Calculated properties

Q: What does DFT (PBEsol) give for Ni substituting for Co (next to 4 Si) in Y2Co4Si3P (P4mm) (1 in 16)?
A: The a-axis length is 3.817 Å, the c-axis lattice parameter is 9.592 Å, the mean distance between the dopant and its 4 nearest neighbours is 2.267 Å and the per-atom volume change ΔV/V_0 is 0.110 %.

Task: estimate the DFT (r2SCAN) result for a (10-10)-oriented surface of BiMg5 (R32, rhombohedral) (t_film = 4.8 Å) (remark: doubtful).
Answer: N(E) within ~0.2 eV of E_F 0.347 states/eV per atom

Task: estimate the DFT (r2SCAN) result for Cu2PtFe (P4mm, tetragonal) (remark: doubtful: it includes the strain energy of another functional's geometry).
Answer: formation energy -0.1 eV per atom

Task: estimate the HISS result for S substituting for N (next to 3 Hf and 3 Zr) in Hf3Zr4TiN8 (R-3m) (1 in 16).
Answer: N(E) within ~0.4 eV of E_F 0.279 states/eV per atom

Q: What does MS1 give for a (001)-oriented surface of Sn2Ag3Au4 (C2/m, monoclinic) (t_film = 17.1 Å)?
A: The calculated band-gap energy is 0.0 eV.

Q: What does DFT (r2SCAN) give for Sn2Nb2S7Se (P3m1, trigonal)?
A: The N(E) within ~0.4 eV of E_F is 0.326 states/eV per atom.

Q: What does hybrid DFT (HSE06) give for a thin film exposing the (001) face of Sn6Pd4La (about 10 Å thick, orientation given in the ordered crystal's axes, with lead in place of the outermost tin)?
A: The N(E) within ~0.2 eV of E_F is 0.329 states/eV per atom.

Q: What does vdW-DF-cx give for ordered PdSe0.5S0.5 (P42, tetragonal) (remark: doubtful: it includes the strain energy of another functional's geometry)?
A: The formation energy is -0.3 eV per atom.

Q: What does optPBE-vdW give for a (110)-oriented surface of ZnNi2Co (P4/mmm, tetragonal) (t_film = 3.6 Å)?
A: The calculated band-gap energy is 0.0 eV.

Q: What does MACE-MPA-0+D3(BJ) (machine-learned potential) give for a (100)-oriented surface of Ga5P2As2Sb (C2, monoclinic) (t_film = 13.4 Å)?
A: The E_surf is 1.1 J/m².

Task: estimate the r²SCAN+D3(BJ) result for a neutral Sb-on-S antisite (site 1 of 2) in Sb6S2Se3Te4 (P1) (30-atom cell, from the pure elements) (remark: doubtful: it includes the strain energy of another functional's geometry).
Answer: defect formation energy 1.3 eV

Task: estimate the DFT (r2SCAN) result for NiMgSi (I4/mmm, tetragonal).
Answer: a-axis length 3.898 Å and c-axis lattice parameter 11.81 Å

Task: estimate the rev-vdW-DF2 result for Ta2Se5 (Pmmn).
Answer: calculated band-gap energy 0.6 eV

Task: estimate the hybrid DFT (HSE06) result for a neutral F monovacancy (site 2 of 5) in PtAg3F7 (Cm, monoclinic) (33-atom supercell).
Answer: calculated energy gap between occupied and unoccupied states 1.435 eV, net μ_spin per cell 1 μB and largest local magnetic moment (spin contribution) 0.437 μB

Q: What does DFT (r2SCAN) give for As substituting for N (site 2 of 4) in HfZr4CN4 (I4mm) (1 in 20)?
A: The a-axis length is 3.281 Å, the c-axis lattice parameter is 23.20 Å, the mean distance between the dopant and its 6 nearest neighbours is 2.505 Å and the per-atom volume change ΔV/V_0 is 2.640 %.

Q: What does DFT (PBEsol) give for a neutral Ge monovacancy (site 9 of 11) in SnGe11Si2 (Cm, monoclinic) (42-atom supercell) (remark: doubtful)?
A: The net μ_spin per cell is 0.198 μB and the largest local magnetic moment (spin contribution) is 0.029 μB.

Q: What does r²SCAN+D3(BJ) give for Sb substituting for S in Ga2SeS (R3m) (1 in 7)?
A: The calculated width of the largest electronic gap close to E_F is 1.092 eV and the calculated energy gap between occupied and unoccupied states is 0.000 eV.

Task: estimate the DFT (r2SCAN) result for GaY5Ge3 (Cm, monoclinic).
Answer: ⟨d_NN⟩ for Ga 2.623 Å and ⟨d_NN⟩ for Ge 2.648 Å

Task: estimate the r²SCAN+SOC result for In on the Mg site (site 2 of 2) in PtMg2Sr (R3m, rhombohedral) (12.5% In doping).
Answer: N(E) within ~0.4 eV of E_F 0.509 states/eV per atom

Task: estimate the DFT (PBEsol) result for a neutral O vacancy (site 4 of 4) in BaSr2Ti3O9 (P4/mmm) (30-atom cell) (remark: doubtful: the moment doesn't fit the electron count, so bands are partly filled on this k-mesh).
Answer: net μ_spin per cell 1.142 μB and largest local magnetic moment (spin contribution) 0.111 μB

Task: estimate the DFT (r2SCAN) result for the (010) surface of K2AgVS4 (Fddd) (16.1 Å film).
Answer: electron affinity 4.1 eV

Task: estimate the r²SCAN+D3(BJ)-ATM result for a neutral Ti antisite on the Mo site (next to 8 Mo) in Mo5VTi2 (I4/mmm, tetragonal) (32-atom supercell).
Answer: N(E) within ~0.4 eV of E_F 1.090 states/eV per atom

Task: estimate the mTASK result for a (110)-oriented surface of AgZrHfMg (P4mm, tetragonal) (t_film = 8.9 Å).
Answer: work function φ 3.2 eV

Task: estimate the hybrid DFT (HSE06) result for S on the Se site in CdAgKSe2 (P-1, triclinic) (1 out of 12).
Answer: a-axis length 5.934 Å, lattice constant b 7.122 Å, c-axis lattice parameter 7.366 Å, mean distance between the dopant and its 3 nearest neighbours 2.523 Å and per-atom volume change ΔV/V_0 -0.646 %